Simulation summary

ordered In₀.₅Ga₀.₅As [Fdd2, no. 43]; MACE-MPA-0 (machine-learned potential); total energy with respect to the Pmn21-ordered phase: -4.958 meV/atom
ordered Mg₀.₅Zn₀.₅O [Pmc2₁, no. 26]; rigid-ion Morse (force field); total energy with respect to the Pmn21-ordered phase: -0.202 meV/atom
Cu3PS4 [Pm]; WC (remark: doubtful: it includes the strain energy of another functional's geometry); total energy with respect to the Pmn21-ordered phase: 108.5 meV/atom
ordered InTe₀.₅S₀.₅ [P2/m, no. 10]; PBEsol (remark: doubtful: it includes the strain energy of another functional's geometry); total energy with respect to the Pmn21-ordered phase: -1.256 meV/atom
Ga3PAs2 [Pmm2]; GFN1-xTB (tight binding); total energy with respect to the Pmn21-ordered phase: -3.031 meV/atom
MgZn3S4 [Pm], Pm order with 42% unlike pairs; PBE+D4 (remark: doubtful: it includes the strain energy of another functional's geometry); total energy with respect to the Pmn21-ordered phase: 5.710 meV/atom
ordered SnS₀.₅Se₀.₅ [P2₁/c, no. 14]; TPSS (remark: doubtful: it includes the strain energy of another functional's geometry); total energy with respect to the Pmn21-ordered phase: 1.374 meV/atom
ordered Sn₀.₅Si₀.₅O₂ [C2/m, no. 12]; HSE06 (remark: doubtful: it includes the strain energy of another functional's geometry); total energy with respect to the Pmn21-ordered phase: -6.411 meV/atom
ordered Mg₀.₂₅Zn₀.₇₅O [Pmc2₁, no. 26], Pmc21 order with 42% unlike pairs; PBE; total energy with respect to the Pmn21-ordered phase: -2.056 meV/atom
TiVO₄ [C2/c, no. 15]; r²SCAN (remark: doubtful: it includes the strain energy of another functional's geometry); total energy with respect to the Pmn21-ordered phase: 4.376 meV/atom
GeSiO4 [P21/c]; SevenNet-l3i5 (machine-learned potential); total energy with respect to the Pmn21-ordered phase: -8.778 meV/atom
ordered WS₀.₅Se₁.₅ [P2₁/m, no. 11]; PET-OMat-S+D3(BJ) (machine-learned potential); total energy with respect to the Pmn21-ordered phase: -0.414 meV/atom